Computed values

According to ωB97X-D3(BJ), the protolysis reaction Co(CH2CHCH2)(CO)3(g) + HN(CH3)2(g) → Co(N(CH3)2)(CO)3(g) + CH3CHCH2(g) has a standard entropy of activation at 298 K (p° = 1 bar) on the triplet surface with respect to infinitely separated reactants of -126.3 J/(mol K) and a ΔE_ZPE (triplet TS minus separated reactants) of -23.1 kJ/mol.
At the ωB97X-D3(BJ) (ωB97X-V for some structures) level, the gas-phase reaction Mo(CO)5 + Si(OH)3(Si(OH)3) → Mo(Si(OH)3)2(CO)5 (second reactant: a molecular model of an oxygen vacancy, which is an Si-Si bond; surface modeled: silica) shows an entropy of activation at 298 K and 1 bar (singlet pathway, from separated reactants) of -200.6 J/(mol K) and a ZPE(TS) − ΣZPE(isolated reactants) for the singlet path of 4.4 kJ/mol.
At the ωB97X-D3(BJ) level, the gas-phase oxidative addition RhH(CO)3 + CH3CH2I → RhH(C2H5)I(CO)3 shows an entropy of activation at 298 K and 1 bar (singlet pathway, from separated reactants) of -173.0 J/(mol K) and a ZPE(TS) − ΣZPE(isolated reactants) for the singlet path of 1.6 kJ/mol.
At the ωB97X-D3(BJ) level, the gas-phase protolysis Cu(acac)2 + HN(CH3)2 → Cu(N(CH3)2)(acac) + Hacac (Hacac: acetylacetone (enol), acac: acetylacetonate) shows an entropy of the doublet transition state relative to the separated reactants at 298 K and 1 bar of -143.6 J/(mol K) and a ΔE_ZPE (doublet TS minus separated reactants) of -3.3 kJ/mol.